First-principles data

r2SCAN predicts that a (11-20) slab of IrRhZn$_4$Si$_2$ in P-6m2 (4.0-Å-thick slab) has a density of states within about 0.2 eV of the Fermi energy of 0.566 states/eV per atom. GAM gives a neutral Br$_\text{i}$ center in KAs$_4$O$_6$Br in P6/mmm (36-atom simulation cell) a net spin magnetic moment per cell of 0.999 μ_B and a highest spin magnetic moment among all atomic sites of 0.339 μ_B. PBEsol predicts that MnFe$_4$Pd$_2$Ni in P4/mmm has a net magnetic moment μ of 1.92 μ_B/atom. AM05 predicts that Cd substituting for Nb (site 3 of 3) in BaNb7O9 in P4/mmm (14.3% Cd) has a density of states within about 0.4 eV of the Fermi energy of 0.341 states/eV per atom. PET-MAD-S 1.6 (machine-learned potential) gives a neutral Al$_\text{Ir}$ center in LaIr$_2$Al$_3$ in Cmcm (24-atom cell, μ$_i$ = μ$_i$(pure element)) an E$_f$ of 1.35 eV. WC gives a (010) slab of TaNb$_2$Mo$_3$ in Amm2 (4.8-Å-thick slab) a calculated energy gap of 0.00 eV. HSE06 gives PtTa$_2$Te$_2$Se$_4$ in C2/m (remark: doubtful: it includes the strain energy of another functional's geometry) an E$_{mix}$ (ref. PtTa$_2$Se$_6$ and PtTa$_2$Te$_6$, both C2/m) of -5.696 meV atom⁻¹. r2SCAN gives Ni$_2$In$_3$ in P-3m1 a density of states within about 0.4 eV of the Fermi energy of 0.324 states/eV per atom.